{"formula": "aqueous-phase peracetic acid oxidation of the Si-Ge bond in a Si(GeH3)3-GeH3 cluster representing SiGe", "case": "3 additional explicit water molecules, 1 M etchant, single-step oxidation", "xc": "ωB97M-V/SMD//B3LYP-D4", "remark": "this method missed its lab check", "electronic energy ΔE of the prereaction complex referenced to the free reactants [kJ/mol]": -32.9, "electronic energy of the transition state relative to the separated reactants (Si-O forms, Ge-O forms, Si-Ge breaks, O-O breaks and H transfer) [kJ/mol]": 76.1, "electronic energy ΔE of the product complex referenced to the free reactants [kJ/mol]": -445.9}
{"formula": "bare TiN(100)", "case": "reaction [C2H6N]* + Mo(C6H6)2 → [C2H6N]Mo(C6H6)* + C6H6 at a full inhibitor layer of bis(dimethylamino)dimethylsilane (bound by SiMe2(NMe2)2 → SiC4H12N* + C2H6N*; 1.1 per nm²), less one molecule per cell,, 1.78 nm² cell", "xc": "r²SCAN+rVV10", "remark": "not checked against measurements; a structure isn't fully relaxed; its electronic state is in doubt", "adsorbed-product state energy with respect to the isolated reactants [eV]": -1.20, "reaction energy from the separated reactants to the separated products [eV]": -0.66}
{"formula": "aqueous conversion of [In(NH3)4(H2O)2]³⁺ (octahedral, singlet) to [In(NH3)4(H2O)]³⁺ (trigonal bipyramidal, singlet)", "case": "mass-balanced with liquid-phase water", "xc": "LC-ωPBE-D3(BJ)/SMD//B3LYP-D4 with no outer waters", "remark": "not checked against measurements", "standard Gibbs free energy change at 25 °C [kJ/mol]": 17.4}
{"formula": "amorphous Ga2O3 (a-Ga2O3)", "case": "O atom (bonded to 3 Ga; 3.76 Å from the defect) at an O vacancy holding one H (charge -1; as H on metal; the missing O was bonded to 3 Ga; nearest metals Ga at 1.7 Å, Ga at 1.9 Å, Ga at 2.2 Å, Ga at 2.7 Å and Ga at 3.2 Å)", "xc": "LAK on r²SCAN geometries", "remark": "such values missed their lab check; a learned potential made the glass; metals trap two of the electrons, and in HSE06 such forms are almost never as stable as charge +1", "¹⁷O quadrupolar coupling constant C_Q [MHz]": 5.77}
{"formula": "amorphous In-Ga oxide (In:Ga = 1:2)", "case": "O atom (bonded to 2 In and 2 Ga; 3.73 Å from the defect) at an O vacancy (charge 0; the missing O was bonded to 4 In; nearest metals In at 1.9 Å, In at 2.1 Å, In at 2.2 Å, Ga at 3.3 Å and In at 3.6 Å)", "xc": "LAK on r²SCAN geometries", "remark": "such values missed their lab check; a learned potential made the glass", "¹⁷O quadrupolar coupling constant C_Q [MHz]": 3.06}
{"formula": "removal of NH2 from gaseous MoF5(NH2) to leave MoF5", "xc": "CCSD(T)//ωB97X-D3(BJ)", "remark": "not checked against measurements; some of this molecule's thresholds have a large triples correction", "0 K bond dissociation energy [eV]": 2.28}
{"formula": "supported Mg_2 cluster on a single layer of WSe2", "case": "most stable of the structures adsorbed flat", "xc": "r²SCAN+rVV10", "minimum Mg–Mg distance within the cluster [Å]": 3.13, "d_min(Se_surf) [Å]": 2.99, "Σq_Bader over the cluster atoms [e]": 1.01, "sum of the Hirshfeld spin moments of the cluster atoms [μB]": 0.0, "energy to detach the cluster from the support with its shape held frozen (positive if bound) [eV]": 0.81}
{"formula": "gaseous MoO2Br2⁺", "case": "doublet, cation of: dibromodioxomolybdenum", "xc": "ωB97X-D3(BJ)", "center-to-ligand Mo-O separation [Å]": 1.639, "center-to-ligand Mo-Br separation [Å]": 2.443, "∠Br–Mo–Br [°]": 77, "min ∠Br-Mo-O [°]": 117, "maximum Br-Mo-O angle [°]": 118, "∠O–Mo–O [°]": 108}
{"formula": "CH3CCH2(a) → CH3CCH(a) + H(a) on NiSi(111)-Ni/Si", "xc": "harmonic transition-state theory on optB88-vdW//rev-vdW-DF2", "remark": "the same calculation in rev-vdW-DF2 missed its lab check on barriers", "base-10 logarithm of the forward reaction rate constant in s⁻¹ at 200 °C": -0.4, "base-10 logarithm of the forward reaction rate constant in s⁻¹ at 300 °C": 2.1, "base-10 logarithm of the forward reaction rate constant in s⁻¹ at 400 °C": 3.8, "log₁₀(k_−1/s⁻¹), reverse step, per site with θ = 1 for each reacting adsorbate, T = 300 °C": 2.4}
{"formula": "low-density amorphous structure of InGaZnO4 at 4.75 grams per cubic centimetre", "case": "O atom (bonded to 2 Ga and 1 Zn at 1.80 to 2.12 Å), sample 6, generated by quenching, no defect introduced", "xc": "HSE06 on r²SCAN geometries", "remark": "such values missed their lab check; a learned potential made the glass; the sign means little, as η is near 1", "¹⁷O quadrupolar coupling constant C_Q [MHz]": 5.52}
{"formula": "clean Si(111)-2×2 with adatoms", "case": "band of the bend of SiH bonded to four Si (2 modes per cell) at the reacting site after the step PH3(g) → PH2* + H* (at an adatom and the nearest rest atom (bare Si and bare Si)), 1.5 nm² cell", "xc": "rev-vdW-DF2", "remark": "not checked against measurements; the product may have lower forms", "surface-normal component of the infrared intensity per cell [km/mol]": 0.0}
{"formula": "isolated neutral N–Sn atom pair", "case": "lowest electronic state obtained, classical binary collision, repulsive part of the potential only, energy in the centre-of-mass frame", "xc": "scalar-relativistic MP2", "remark": "not checked against measurements", "elastic momentum-transfer cross section Qm at 100 eV [Å²]": 2.92, "elastic momentum-transfer cross section Qm at 300 eV [Å²]": 1.69, "elastic momentum-transfer cross section Qm at 1000 eV [Å²]": 0.829, "elastic momentum-transfer cross section Qm at 3000 eV [Å²]": 0.369}
{"formula": "wurtzite AlN with 16.7% B on the cation sublattice", "case": "zero stress, one Al40B8N48 special quasirandom structure (SQS)", "xc": "DFT-PBEsol", "remark": "not checked against measurements", "lattice parameter a [Å]": 3.025, "lattice parameter c [Å]": 4.849}
{"formula": "protolytic elimination of H2 from GeH4 + N2H4 to form GeH3NHNH2 in the gas phase", "xc": "CCSD(T)//ωB97X-D3(BJ)", "H(products) − H(reactants) at 298 K [kJ/mol]": 10.4}
{"formula": "H at an interstitial site in amorphous In-Ga oxide (In:Ga = 2:1 at. ratio)", "case": "site mean", "xc": "DD-PBE0", "remark": "a learned potential made the glass; not checked against measurements; only 12 of 32 sites gave a value; in r2SCAN it would probably ionise first at some sites; a larger cell would probably lower r2SCAN's barrier at most sites", "minimum one-step migration barrier of H from a metal cation to a lattice oxygen, giving OH, in the -1 charge state [eV]": 1.30}
{"formula": "amorphous In-Ga-Zn oxide (In:Ga:Zn = 2:1:3)", "case": "In atom (with a share of the trapped electrons; neighbours O at 2.16, 2.17, 2.23, 2.28 and 2.31 Å; nearest metal Ga at 2.87 Å; 2.14 Å from the defect) at an O vacancy (charge 0; the missing O was bonded to 2 In, 1 Ga and 1 Zn; nearest metals Ga at 1.7 Å, In at 2.1 Å, In at 2.4 Å, Zn at 2.7 Å and Zn at 2.9 Å)", "xc": "DFT (r2SCAN)", "remark": "such values missed their lab check, which had only other elements; a learned potential made the glass; it may ionize in a larger cell", "C_Q(¹¹⁵In) [MHz]": 216, "asymmetry ηQ of the quadrupole coupling tensor": 0.19}